| Formula | Symmetry | Case | Theory | Ionization potential [eV] |
|---|---|---|---|---|
| Ba₂LaNbO₆(111̄) surface | C2/m | outermost layer O, subsurface LaNbO₂, from the bulk band edges | hybrid DFT (HSE06) | 5.90 |